Compound  Space group  System  Functional  Result
Ca5Se4Te  I4/m  (001) surface, 6.0 Å film  HSE  ⟨dNN⟩ 2.941 Å; separation of the film's two opposite outermost atomic planes 3.779 Å; shortest interatomic contact 2.907 Å
oP10-CrB4 (001)  -  4.2 Å film  r²SCAN  ⟨dNN⟩ 1.741 Å; separation of the film's two opposite outermost atomic planes 2.669 Å; shortest interatomic contact 1.647 Å
Sc2NiAl (110)  No. 123  4.5 Å film  r²SCAN  ⟨dNN⟩ 2.570 Å; separation of the film's two opposite outermost atomic planes 2.428 Å; shortest interatomic contact 2.472 Å
Mg2ScZn (100)  No. 139  9.0 Å film  r²SCAN  ⟨dNN⟩ 2.855 Å; separation of the film's two opposite outermost atomic planes 6.913 Å; shortest interatomic contact 2.747 Å
KSrBi  -  (10-10)-oriented film, about 10 Å thick, with Sb for the outermost Bi  GGA-PBEsol  ⟨dNN⟩ 3.260 Å; height difference Δz between the highest and lowest atoms 8.439 Å; nearest-neighbor distance between a substituted site and the rest of the film 3.261 Å
Cd2ZnTe3 (100)  No. 5  20.2 Å film  HSE  ⟨dNN⟩ 2.708 Å; separation of the film's two opposite outermost atomic planes 18.65 Å; shortest interatomic contact 2.607 Å
Ir3Si (101)  No. 140  10.9 Å film  r²SCAN  ⟨dNN⟩ 2.430 Å; separation of the film's two opposite outermost atomic planes 9.047 Å; shortest interatomic contact 2.380 Å
GaAl4P4As (100)  No. 44  7.8 Å film  HSE  ⟨dNN⟩ 2.340 Å; separation of the film's two opposite outermost atomic planes 6.520 Å; shortest interatomic contact 2.317 Å
Ti4IrAu  P4/mmm  (110) surface, 4.3 Å film  r²SCAN  ⟨dNN⟩ 2.594 Å; separation of the film's two opposite outermost atomic planes 2.170 Å; shortest interatomic contact 2.517 Å
CoAl6Ge2  P-62m  (10-10) surface, 23.0 Å film  r²SCAN  ⟨dNN⟩ 2.466 Å; separation of the film's two opposite outermost atomic planes 21.35 Å; shortest interatomic contact 2.398 Å
Sc4Bi2O (100)  No. 139  8.6 Å film  GGA-PBEsol  ⟨dNN⟩ 2.487 Å; separation of the film's two opposite outermost atomic planes 7.046 Å; shortest interatomic contact 2.089 Å
CaSnO3  -  (110) film, about 12 Å thick (on the ordered crystal's own axes), with Pb for the outermost Ca  GGA-PBEsol  ⟨dNN⟩ 2.084 Å; height difference Δz between the highest and lowest atoms 11.11 Å; nearest-neighbor distance between a substituted site and the rest of the film 2.307 Å
fluorite-type PtIn2 (311)  -  7.7 Å film  r²SCAN  ⟨dNN⟩ 2.686 Å; separation of the film's two opposite outermost atomic planes 6.687 Å; shortest interatomic contact 2.648 Å
CoTi2S4 (100)  No. 12  16.4 Å film  GGA-PBEsol  ⟨dNN⟩ 2.273 Å; separation of the film's two opposite outermost atomic planes 15.59 Å; shortest interatomic contact 2.204 Å
Li2InSbSe4 (100)  No. 119  5.6 Å film  r²SCAN  ⟨dNN⟩ 2.629 Å; separation of the film's two opposite outermost atomic planes 3.684 Å; shortest interatomic contact 2.562 Å
MoZnInF6 (11-20)  No. 149  5.5 Å film  HSE  ⟨dNN⟩ 1.997 Å; separation of the film's two opposite outermost atomic planes 4.889 Å; shortest interatomic contact 1.871 Å
PtPd2Cu (010)  No. 63  7.7 Å film  r²SCAN  ⟨dNN⟩ 2.638 Å; separation of the film's two opposite outermost atomic planes 5.816 Å; shortest interatomic contact 2.585 Å
Sr2Ag2ZrS5 (010)  No. 12  7.7 Å film  HSE  ⟨dNN⟩ 2.524 Å; separation of the film's two opposite outermost atomic planes 6.728 Å; shortest interatomic contact 2.366 Å
SrAl2Te4  -  (100) film, about 12 Å thick (on the ordered crystal's own axes), with S for the outermost Te  GGA-PBEsol  ⟨dNN⟩ 2.609 Å; height difference Δz between the highest and lowest atoms 10.39 Å; nearest-neighbor distance between a substituted site and the rest of the film 2.277 Å
HfNiP (11-20)  No. 194  3.7 Å film  r²SCAN  ⟨dNN⟩ 2.370 Å; separation of the film's two opposite outermost atomic planes 2.127 Å; shortest interatomic contact 2.281 Å
MgHg2SSe2 (010)  No. 36  10.9 Å film  HSE  ⟨dNN⟩ 2.506 Å; separation of the film's two opposite outermost atomic planes 9.103 Å; shortest interatomic contact 2.353 Å
KZnP (11-20)  No. 194  4.0 Å film  HSE  ⟨dNN⟩ 2.525 Å; separation of the film's two opposite outermost atomic planes 4.158 Å; shortest interatomic contact 2.220 Å
Fe2Pd8Ag  C2/m  (100) surface, 6.6 Å film  GGA-PBEsol  ⟨dNN⟩ 2.528 Å; separation of the film's two opposite outermost atomic planes 5.361 Å; shortest interatomic contact 2.440 Å
MgSc5Ni4  P4/mmm  (110) surface, 4.5 Å film  r²SCAN  ⟨dNN⟩ 2.510 Å; separation of the film's two opposite outermost atomic planes 2.344 Å; shortest interatomic contact 2.429 Å